First-principles data

When ZrTiWTe6 [P-31c] is calculated with mTASK, the DOS near E_F (about ±0.4 eV) is 0.529 states/eV per atom.
We ran DFT-LDA on CsReCl6 [R-3m] (at 3 GPa) and found that its DOS near E_F (about ±0.2 eV) is 0.620 states/eV per atom, its spin polarization around the Fermi energy is 66.47 % and its largest local magnetic moment (spin contribution) is 1.417 Bohr magnetons.
We ran r²SCAN0 on YLuAl2O6 [P4/mmm] (constrained to the LaLuAl2O6 lattice) and found that its calculated E_g is 5.5 eV.
We ran PBEsol+D3(BJ)-ATM+SOC on U2W [I4/mmm] and found that its calculated E_g is 0.0 eV.
We ran LDA+SOC on YRuPO [P4/nmm] and found that its DOS near E_F (about ±0.2 eV) is 0.309 states/eV per atom.
We ran optB86b-vdW on ordered Si0.5Ge0.5O2 [I-4] and found that its mean atomic volume is 15 Å^3/atom.
When ordered Cs0.5K0.5ZnP [P-3m1] (constrained to the CsKZn2As2 lattice) is calculated with GGA-PBEsol, the average nearest-neighbor distance ⟨d_NN⟩ is 2.836 Å and the mean P-site bond distance (CN = 3) is 2.433 Å.
When VNi3Se4 [P-42m] is calculated with PET-OMat-S (machine-learned potential) (remark: without LO-TO splitting), the highest Γ-point phonon frequency is 324 cm⁻¹.
When krypton [P6_3/mmc] is calculated with HSE06+D3 (remark: doubtful), the direction-averaged hole mass m_h (harmonic mean) is 3.014 m_0.
We ran MACE-MPA-0 (machine-learned potential) on Ir2CoAl3 [P4/mmm] and found that its bulk modulus B is 239 GPa.
When Ti3MoCo2Si3 [Amm2] is calculated with r²SCAN, the mean atomic volume is 13 Å^3/atom.
We ran DFT-LDA on C5FeS5 [C2/c] (at 2 GPa) (remark: doubtful) and found that its m_e* is 4.02 m_0.
We ran HSE on LaCuSTe [R-3m] and found that its calculated E_g is 1.7 eV.
When IrTeBr [P3m1] is calculated with r²SCAN+rVV10, the bulk modulus B is 35 GPa.
We ran DFT-LDA on MgMnCl4 [P2/m] and found that its magnetic moment per atom is 0.8 μB/atom.
We ran GGA-PBEsol on Mo8Al [C2/m] (remark: doubtful: it relaxed to a cell whose proportions differ from the given one's by over 8%) and found that its mean atomic volume is 15 Å^3/atom.